DFT results

We ran transition-state theory on HSE06-D3(BJ)//r2SCAN+rVV10 on the reaction O-H* + RuCpEt(CO)2 → O-Ru(C5H5)(CO)2* + C2H6 (RuCpEt(CO)2 = dicarbonyl(cyclopentadienyl)(ethyl)ruthenium) at a full inhibitor layer of acetic acid (bound by AcOH + OH* → C2H3O2* + H2O; 3.4 per nm²) on amorphous SiO2 with 4.1×10¹⁴ OH/cm² (at a gas pressure of 10 Pa, in a 1.45 nm² simulation cell) (remark: not checked against measurements; a higher saddle may lie on the way; a spectator ligand has slipped on or left its metal; an unconfirmed saddle; one patch of a glass that a learned potential made; the slab has a lower form; with estimated vibrations) and found that its log10 of the rate constant of the reaction from the adsorbed state in s⁻¹ (250 °C) is -20.3.
We ran transition-state theory on rev-vdW-DF2//r2SCAN+rVV10 on MoCl5 adsorbed on a full inhibitor layer of phenol (bound by phenol → C6H5O* + ½ H2; 2.7 per nm²) on bare W(110) (1.48 nm² cell, gas at 10 Pa) (remark: not checked against measurements; with estimated vibrations) and found that its log10 of the equilibrium fractional coverage by the intact molecule, ignoring reactions (400 °C) is -2.7.
We ran optB88-vdW//r2SCAN+rVV10 on the reaction Ru(tmm)(CO)3 → Ru(tmm)(CO)2* + CO* (Ru(tmm)(CO)3 = tricarbonyl(trimethylenemethane)ruthenium) at a full inhibitor layer of 1-octanethiol (bound by OctSH → C8H17S* + ½ H2; 5.6 per nm²), less one molecule per cell, on clean TiN(100) surface (1.78 nm² supercell) (remark: not checked against measurements; a higher saddle may lie on the way; from a constrained structure, not a true saddle; its electronic state is in doubt; the reference layer relaxed to a lower form) and found that its activation barrier (from the adsorbed state) is 2.68 eV.
We ran transition-state theory on rev-vdW-DF2//r2SCAN+rVV10 on the reaction Hf(NMe2)4 → Hf(NMe2)3* + NMe2* (Hf(NMe2)4 = tetrakis(dimethylamido)hafnium) at a full inhibitor layer of butanal (bound by butanal → C4H7O* + ½ H2; 5.4 per nm²), less one molecule per cell, on Pt (111), bare (at a gas pressure of 10 Pa, in a 1.67 nm² simulation cell) (remark: not checked against measurements; from a constrained structure, not a true saddle; the reference layer relaxed to a lower form; with estimated vibrations) and found that its log10 of the rate constant of the reaction from the adsorbed state in s⁻¹ (250 °C) is -17.9.